Calculated properties

We ran DFT-r2SCAN on indium on the gallium site (In(Ga)) (5-fold site) in La2Au4ZnGa3 [P-4m2, tetragonal] (substitution level 1/12) and found that its near-Fermi-level density of states (DOS, window half-width ≈ 0.4 eV) is 0.531 states/eV per atom.